First-principles data

r2SCAN meta-GGA gives Mg₁₄CrSn (Amm2, #38) a sizes of spin moments (with spin-orbit coupling, Cr) of 4.07 μB. r2SCAN meta-GGA gives KMnIrAs₂ (I4̄m2, #119) a sizes of spin moments (with spin-orbit coupling, Mn) of 3.07 μB and a sizes of spin moments (with spin-orbit coupling, Ir) of 0.29 μB.